amorphous SiO₂ with 4.1×10¹⁴ OH/cm², reaction O-H* + (O)2SiHCl* → (O)3SiH* + HCl (later ligand exchange; following O-H* + SiHCl3 → O-SiHCl2* + HCl and then O-H* + O-SiHCl2* → (O)2SiHCl* + HCl; the grafted Si is bonded to two O of the surface), surface cell area 1.45 nm²
functional: HSE06-D3(BJ)//r2SCAN+rVV10
remark: r2SCAN+rVV10 missed its lab check on barriers; may be largely strain; one patch of a glass that a learned potential made
activation barrier: 2.24 eV
reverse barrier (from the adsorbed products): 0.45 eV

the reaction cyclo[C(CCH)CHCHCHCH]* → cyclo[C(C)CHCHCHCH]* + CH* on Mo(110)
functional: harmonic transition-state theory on optB88-vdW//rev-vdW-DF2
remark: the same calculation in rev-vdW-DF2 missed its lab check on barriers
log10 of the forward rate constant in s⁻¹ (200 °C): 1.9
log10 of the forward rate constant in s⁻¹ (300 °C): 4.0
log10 of the forward rate constant in s⁻¹ (400 °C): 5.4
log10 of the backward rate constant in s⁻¹ (300 °C, per site at unit coverages): 2.6

Ru(CH₂C(CH)CH₂)(CO)₃ adsorbed on the Ru(0001) surface
functional: rev-vdW-DF2
remark: a ligand is bound by another atom than usual
net Bader charge on the adsorbate: -1.23 e
work function change on adsorption (one adsorbate per 1.59 nm²): -0.03 eV
highest harmonic wavenumber of the adsorbate: 3064 cm-1

MoF₆ on Ge(100)-(2×1) with each dimer atom capped by a single Cl, molecularly adsorbed at 0.78 per nm²
functional: r2SCAN+rVV10
remark: the gap nearly closes, so it's sensitive to the cell and method
shortest nonbonded distance from adsorbate Mo to surface Cl: 3.97 Å
largest change in Mo-F bond length on adsorption: 0.012 Å